Simulation summary

Q: What does RPBE//r²SCAN+rVV10 give for the etch step (*O)Si(OH)3 + H2O(g) → *OH + Si(OH)4(g) (H2O breaking the last Si-O back bond; once the site has reacted with 2 H2O) on low-cristobalite SiO<sub>2</sub>(101) carrying 4.9 single silanol (≡Si–OH) sites per nm² (1.63 nm² cell) (remark: r2SCAN+rVV10 missed its lab check on barriers; a higher saddle may lie on the way)?
A: The activation barrier relative to the adsorbed reactants is 1.66 eV, the E<sub>TS</sub> (relative to separated reactants) is 1.25 eV and the reverse activation energy relative to the adsorbed products is 1.49 eV.

Task: estimate the ωB97M-V//r²SCAN+rVV10 result for the reaction Cl* + PH2(tBu) → PH(tBu)* + HCl (PH2(tBu) = (tert-butyl)phosphine) on dimerized Si(100)-(2×1) surface saturated with one Cl atom per dimer atom (1.18 nm² cell) (remark: r2SCAN+rVV10 missed its lab check on barriers; a higher saddle may lie on the way; the saddle may be that of another motion).
Answer: activation energy from the adsorbed state 1.23 eV and apparent activation energy relative to the separated reactants 0.90 eV